DFT results

Q: What does DFT-r2SCAN give for FeGa4Al [No. 140]?
A: The Fe–Al nearest-neighbor distance is 2.40 Å and the Fe–Ga nearest-neighbor distance is 2.59 Å.